Calculated properties

| Crystal | Symmetry | Case | Method | Remark | Electronic density of states near the Fermi level (within about 0.2 eV) [states/eV per atom] |
|---|---|---|---|---|---|
| Pt5Cu4(100) | I4/mmm, tetragonal | 8.1 Å film | r2SCAN+SOC | - | 0.982 |
| HfAlC2(110) | P4/mmm, tetragonal | 6.8 Å film | MGGAC | - | 0.612 |
| MgLaZn2In(100) | I-4m2, tetragonal | 8.8 Å film | HSE06 hybrid DFT | doubtful | 0.458 |
| Ir4Cu | I4/m, tetragonal | - | vdW-DF-cx | - | 0.870 |
| InAuZrTe3 | - | slab cut parallel to the (010) plane, about 8 Å thick (on the ordered crystal's own axes), with Ag for the outermost In | r2SCAN meta-GGA | - | 0.245 |
| VRh2(001) | Pnma, orthorhombic | 15.3 Å film | HSE06 hybrid DFT | - | 0.552 |
| Ti3CoSi2(001) | Pnnm, orthorhombic | 11.2 Å film | HSE06 hybrid DFT | - | 0.625 |
| CaRh2GaGe(100) | I4mm, tetragonal | 8.3 Å film | r2SCAN meta-GGA | - | 0.549 |